Si(001)-(2×1):H surface (termination intact outside the sites involved), band of the rock of SiH3 bonded to Si (2 modes per cell) at the reacting site after the step Si2H6(g) → Si2H5* + H* (at the two atoms of one dimer (bare Si and bare Ge)), in-plane cell area of 2.4 nm² by rev-vdW-DF2 (remark: the product may have lower forms) -> harmonic vibrational frequency (intensity-weighted average) 488 cm^-1
amorphous SiO2 with 4.1 OH per nm², band of the rock of CH3 bonded to N (the 2nd highest in wavenumber of 4 such; 2 modes per cell) at the reacting site before the step O-H* + O-SiMe2(NMe2)* → (O)2SiMe2* + HNMe2 (earlier: SiMe2(NMe2)2 binds at O-H and loses NMe2 as HNMe2), 1.5 nm² cell by rev-vdW-DF2 (remark: such values missed their lab check in r2SCAN+rVV10; one small patch, and a learned potential made the glass) -> harmonic vibrational frequency (intensity-weighted average) 1142 cm^-1